crystal; space group; case; functional; remark; result
AlB2-type chromium diboride; -; point defect Sn_Cr, 25% Sn; DFT-PBEsol; -; "near-Fermi-level density of states (DOS, window half-width ≈ 0.4 eV) 0.512 states/eV per atom; spin polarization near the Fermi level 30.33 %; net μ_spin per cell 5.523 Bohr magnetons; maximum atom-resolved spin moment 1.863 Bohr magnetons"
Ta2WMo5N8; No. 156; vanadium-for-Mo substitution (site 4 of 5), 20% V; r²SCAN+SOC; -; near-Fermi-level density of states (DOS, window half-width ≈ 0.4 eV) 0.330 states/eV per atom
Nb2AuC; No. 194; point defect N_C, 1 in 8; DFT (r2SCAN); -; near-Fermi-level density of states (DOS, window half-width ≈ 0.4 eV) 0.503 states/eV per atom
indium monotelluride-II; -; point defect Au_In, 1 in 16; vdW-DF3-opt2; -; near-Fermi-level density of states (DOS, window half-width ≈ 0.4 eV) 0.412 states/eV per atom
Ga6Al2N7P; P3m1; neutral Ga vacancy (site 4 of 6), 48-atom cell; DFT-PBEsol; -; near-Fermi-level density of states (DOS, window half-width ≈ 0.4 eV) 0.135 states/eV per atom
Sc3P2; No. 62; -; HSE12s+SOC; -; near-Fermi-level density of states (DOS, window half-width ≈ 0.4 eV) 0.499 states/eV per atom
Ba2Pd4CuSn3; No. 115; point defect Sr_Ba, 1 in 8; GAM; -; near-Fermi-level density of states (DOS, window half-width ≈ 0.4 eV) 0.579 states/eV per atom
MoPt2Cu; P4/mmm; Nb substituting for Mo, 1 in 8; DFT (r2SCAN); -; near-Fermi-level density of states (DOS, window half-width ≈ 0.4 eV) 0.575 states/eV per atom
RuRh5Pd2; No. 139; neutral point defect Vac_Ru, 32-atom cell; r²SCAN+D3(BJ)+SOC; -; near-Fermi-level density of states (DOS, window half-width ≈ 0.4 eV) 1.299 states/eV per atom
SnGe4Si9; R3m; neutral Si vacancy (site 5 of 9), 42-atom cell; DFT-PBEsol; -; near-Fermi-level density of states (DOS, window half-width ≈ 0.4 eV) 0.155 states/eV per atom
LaRuGe3; No. 107; neutral point defect Vac_Ge (6-fold site), 25-atom cell; DFT-PBEsol; -; near-Fermi-level density of states (DOS, window half-width ≈ 0.4 eV) 0.480 states/eV per atom
La2Rh2Pd4B; No. 123; neutral point defect Vac_Pd (13-fold site), 36-atom cell; r²SCAN+SOC; -; near-Fermi-level density of states (DOS, window half-width ≈ 0.4 eV) 0.194 states/eV per atom
Y5Ir2Sb; I4/mcm; -; DFT-PBEsol; -; "near-Fermi-level density of states (DOS, window half-width ≈ 0.4 eV) 0.865 states/eV per atom; Voigt–Reuss–Hill shear modulus 25.27 GPa; E_VRH 67.70 GPa; elastic tensor component C11 107.2 GPa; elastic tensor component C12 65.39 GPa; elastic tensor component C13 57.23 GPa"
B2 nickel monoaluminide; No. 221; point defect W_Al, 1 in 16; hybrid DFT (HSE06); -; near-Fermi-level density of states (DOS, window half-width ≈ 0.4 eV) 0.364 states/eV per atom
MnP-type PdSi; Pnma; Ge substituting for Si, 1 in 16; r²SCAN-L; -; near-Fermi-level density of states (DOS, window half-width ≈ 0.4 eV) 0.283 states/eV per atom
Nb4Ru; No. 2; neutral point defect Vac_Nb (next to 12 Nb and 2 Ru), 35-atom cell; HISS; -; near-Fermi-level density of states (DOS, window half-width ≈ 0.4 eV) 0.616 states/eV per atom
CaMg8Pd4; C2/m; Ti substituting for Ca, 1 in 4; DFT (r2SCAN); -; "near-Fermi-level density of states (DOS, window half-width ≈ 0.4 eV) 0.406 states/eV per atom; spin polarization near the Fermi level 3.51 %; net μ_spin per cell 2.757 Bohr magnetons; maximum atom-resolved spin moment 1.855 Bohr magnetons"
Ti12NiAl3; No. 123; point defect Cd_Al (site 2 of 2), 1 in 6; DFT-PBEsol; -; near-Fermi-level density of states (DOS, window half-width ≈ 0.4 eV) 1.259 states/eV per atom
Au6CuInSn8; P-3m1; -; r²SCAN+SOC; doubtful; near-Fermi-level density of states (DOS, window half-width ≈ 0.4 eV) 0.330 states/eV per atom
LaZn5Ga7; No. 5; -; vdW-DF2; doubtful; near-Fermi-level density of states (DOS, window half-width ≈ 0.4 eV) 0.365 states/eV per atom
Y8BiTe4Se3; No. 166; neutral point defect Se_i, 32-atom cell; DFT (r2SCAN); -; near-Fermi-level density of states (DOS, window half-width ≈ 0.4 eV) 0.408 states/eV per atom
TiV2Cr; P4/mmm; -; SOGGA11; -; near-Fermi-level density of states (DOS, window half-width ≈ 0.4 eV) 1.439 states/eV per atom
BaMoF6; No. 148; point defect Cr_Mo, 1 in 4; vdW-DF; -; "near-Fermi-level density of states (DOS, window half-width ≈ 0.4 eV) 0.494 states/eV per atom; spin polarization near the Fermi level 99.96 %; net μ_spin per cell 8 Bohr magnetons; maximum atom-resolved spin moment 2.426 Bohr magnetons"
GdNi2; Fd-3m; Ca substituting for Gd, 25% Ca; AM05+U; -; "near-Fermi-level density of states (DOS, window half-width ≈ 0.4 eV) 0.731 states/eV per atom; spin polarization near the Fermi level 9.97 %; net μ_spin per cell 21.09 Bohr magnetons; maximum atom-resolved spin moment 6.958 Bohr magnetons"